First-principles data

We ran rigid-ion Morse (force field) on tetragonal SrCaZrTiO6 (I-4) (uniaxial strain ∥ [100]: +2%) and found that its ΔE vs. the undeformed cell is 3.180 meV/atom and its uniaxial stress (tension positive) is 4.012 GPa.
When L10 PtZn (under 6 GPa) is calculated with PBE, the near-Fermi-level density of states (DOS, window half-width ≈ 0.2 eV) is 0.217 states/eV per atom and the Fermi-surface average of vF is 11.61 10⁵ m/s.